| Crystal | Symmetry | Case | Theory | Remark | Result | experiment |
|---|---|---|---|---|---|---|
| monoclinic ordered Ta0.2Nb0.8C | C2/m, #12 | ε_[010] = +3%, uniaxial | PET-OMAD-S (machine-learned potential) | - | strain energy per atom 9.240 meV/atom; uniaxial stress (tension positive) 9.290 GPa | - |
| chalcopyrite-type ZnSiP2 | - | lattice fixed to that of ZnGeP2 | GGA-PBEsol | - | calculated bandgap 1.3 eV | unstrained ZnSiP2 (chalcopyrite, I-42d): band gap = 2.07 eV |
| baddeleyite-type HfO2 | - | - | DFT-LDA | doubtful: it includes the strain energy of another functional's geometry | ΔEf -4.0 eV per atom | formation enthalpy = -1144.7 kJ/mol (monoclinic, 298 K) |
| VOF3 | Pnc2 | - | PBE+D3(BJ) | - | a-axis length 4.879 angstrom; lattice parameter b 4.924 angstrom; lattice parameter c 11.49 angstrom; crystal density 2.982 g cm⁻³; average nearest-neighbor distance 1.777 angstrom; minimum distance from F to its nearest neighbors 1.721 angstrom | VOF3 (phase not stated): density = 2.46 g/cm³ (292 K) |